DFT results

We ran HSEsol on triclinic RbAgNb4P2S20 (P1) and found that its computed E_g is 2.3 eV. When triclinic RbCuTe3 (P-1) is calculated with HSE06, the computed E_g is 1.0 eV.